Compound  Symmetry  Method  Result  expt.
potassium hexafluorogermanate  Fm-3m  HSE06  calculated direct band gap 8.73 eV; mass density 3.04 g/cm3  density = 3.01 g/cm³ (cubic)
LiVF3  I4122  r²SCAN  calculated direct band gap 1.87 eV  -
NaMn(OH)4  P-1  r2SCAN+U+rVV10  calculated direct band gap 1.90 eV  -
Cu6TaVS8  F-43m  HSE06  calculated direct band gap 2.39 eV  -
tin(IV) fluoride  Ccce  r2SCAN+rVV10  calculated direct band gap 4.13 eV  -
Cd2VO3(PO4)  Cm  B3LYP  calculated direct band gap 4.93 eV; mass density 4.61 g/cm3  -
sodium iodate  Cc  r2SCAN+rVV10  calculated direct band gap 3.76 eV  -
Ba2MnF6  I4/mmm  HSE06  calculated direct band gap 5.15 eV; mass density 5.09 g/cm3  -